Calculations on Tl2MnCr2O6 [Pnma] with r2SCAN+rVV10 yield a formation energy of -1.9 eV atom⁻¹.